| Formula | Symmetry | Case | Functional | Remark | Result |
|---|---|---|---|---|---|
| Ti₂N (dititanium nitride) | P4₂/mnm | iridium interstitial defect | PBEsol on r2SCAN geometries | not checked against measurements; a lower, disordered structure isn't counted | heat of solution of Ir from bulk iridium 4.15 eV |
| Ba atom inserted into amorphous Si₂N₂O | - | for q = 0, averaged over cells with only the lowest-energy site of each counted | r2SCAN+rVV10 on r2SCAN geometries | not checked against measurements; a learned potential made the glass; the guest binds to a flaw of the glass in some cells | insertion energy relative to bulk Ba -2.39 eV; solution energy relative to a free Ba atom -4.59 eV |
| Hf atom inserted into amorphous Ti₃₅Al₁₅N₅₀ | - | largest-void insertion with ionic relaxation, mean of the per-site values | PBEsol on r2SCAN geometries | not checked against measurements; a learned potential made the glass; an estimate, as the glass settled further at some sites | insertion energy relative to bulk Hf -1.58 eV |
| an extra Sn atom in amorphous SiBCN with 8% H | - | charge +2, Fermi level at mid-gap, mean over cells' lowest sites | r2SCAN | not checked against measurements; the glass is a bond-switching model; the guest binds to a flaw of the glass in some cells; the glass settled further in some cells | insertion energy relative to bulk Sn 1.65 eV; solution energy relative to a free Sn atom -1.48 eV |
| Ag (elemental silver) | Fm3̄m | substitutional potassium dopant | optB86b-vdW on r2SCAN geometries | not checked against measurements | heat of solution of K from bulk potassium 1.23 eV |
| an extra Nb atom in amorphous Ta50N32O18 | - | relaxed from the largest voids, mean over sites | RPBE on r2SCAN geometries | not checked against measurements; a learned potential made the glass; the glass settled further at some sites | insertion energy relative to bulk Nb 0.77 eV |
| TiSi₂ (titanium disilicide) | Cmcm | osmium atom occupying a silicon lattice site, most stable of the symmetry-inequivalent sites | PBEsol on r2SCAN geometries | not checked against measurements | heat of solution of osmium (references: bulk Os and bulk Si) 0.76 eV |
| WC (tungsten carbide) | P6̄m2 | indium interstitial defect | r2SCAN | not checked against measurements; it pushes an atom of C off its site | heat of solution of In from bulk indium 14.68 eV |
| MoC | P-6m2 | Si on Mo's site, rich limits set by the pure elements or spontaneous vacancies, ignoring other compounds | r2SCAN | not checked against measurements | heat of solution of bulk silicon at the Mo-rich limit 4.13 eV; heat of solution of bulk silicon at the C-rich limit 3.70 eV |
| Ta₂N (ditantalum nitride) | P3̄1m | beryllium atom occupying a nitrogen lattice site, most stable of the symmetry-inequivalent sites | PBEsol on r2SCAN geometries | not checked against measurements | solution energy of Be relative to bulk Be and N₂ 4.12 eV |
| W (tungsten) | Pm3̄n | substitutional gold dopant, most stable of the symmetry-inequivalent sites | optB86b-vdW on r2SCAN geometries | not checked against measurements | heat of solution of Au from bulk gold 1.14 eV |
| Ge atom inserted into amorphous Ta₅₀N₃₂O₁₈ | - | largest-void insertion with ionic relaxation, mean of the per-site values | r2SCAN | not checked against measurements; a learned potential made the glass | insertion energy relative to bulk Ge 0.75 eV |
| Y atom inserted into amorphous Ta₃₉Al₁₄N₄₇ | - | largest-void insertion with ionic relaxation, mean of the per-site values | RPBE on r2SCAN geometries | not checked against measurements; a learned potential made the glass | insertion energy relative to bulk Y -0.31 eV |
| Ni₃Si (trinickel silicide) | Pm3̄m | lithium interstitial defect | optB86b-vdW on r2SCAN geometries | not checked against measurements | heat of solution of Li from bulk lithium 3.31 eV |
| CoSi (cobalt monosilicide) | P2₁3 | boron interstitial defect, B incorporated from B₂H₆ with loss of H₂, at its preferred site coordinated to 3 Si and 4 Co | r2SCAN | not checked against measurements | solution energy E_sol excluding zero-point energy 3.08 eV; ZPE-corrected solution energy 2.77 eV |
| an extra Rh atom in amorphous Hf2Si2O5N2 | - | charge -1, Fermi level at mid-gap, mean over cells' lowest sites | DD-PBE0 on r2SCAN geometries | not checked against measurements; a learned potential made the glass | solution energy relative to a free Rh atom -2.10 eV |
| NiSi₂ (nickel disilicide) | Fm3̄m | lithium interstitial defect | RPBE on r2SCAN geometries | not checked against measurements | heat of solution of Li from bulk lithium 0.47 eV |
| PtAl₂ (platinum dialuminide) | Fm3̄m | tin atom occupying a platinum lattice site | RPBE on r2SCAN geometries | not checked against measurements | heat of solution of tin (references: bulk Sn and bulk Pt) 2.76 eV |
| V₂AlC (vanadium aluminum carbide) | P6₃/mmc | rhodium atom occupying a carbon lattice site | r2SCAN | not checked against measurements | defect formation energy of dissolved Rh, carbon chemical potential from diamond, Rh from its bulk 5.24 eV |
| NbAl3 | I4/mmm | K on Al's site, the lowest of the inequivalent sites | r2SCAN | not checked against measurements | heat of solution of potassium (references: bulk K and bulk Al) 5.66 eV |
| Ta atom inserted into amorphous Si₂N₂O | - | charge state +1, EF at midgap, averaged over the lowest-energy site of each cell | r2SCAN+rVV10 on r2SCAN geometries | not checked against measurements; a learned potential made the glass; the guest binds to a flaw of the glass in some cells; the glass settled further in some cells | insertion energy relative to bulk Ta 1.68 eV; solution energy relative to a free Ta atom -6.62 eV |
| WN | Pm-3m | Zr on W's site | optB86b-vdW on r2SCAN geometries | not checked against measurements | heat of solution of zirconium (references: bulk Zr and bulk W) -0.81 eV |
| Ni₂Al₃ | P3̄m1 | hafnium atom occupying a nickel lattice site, rich limits from the elemental reference phases or the onset of spontaneous vacancy formation, neglecting secondary compound phases | RPBE on r2SCAN geometries | not checked against measurements; may not be converged with the cell's size | heat of solution of bulk hafnium at the Ni-rich limit 3.68 eV; heat of solution of bulk hafnium at the Al-rich limit 2.19 eV |
| Rh atom inserted into amorphous Si₂N₂O | - | charge state +2, EF at midgap, averaged over the lowest-energy site of each cell | PBEsol on r2SCAN geometries | not checked against measurements; a learned potential made the glass; the guest binds to a flaw of the glass in some cells | insertion energy relative to bulk Rh 4.96 eV; solution energy relative to a free Rh atom -1.71 eV |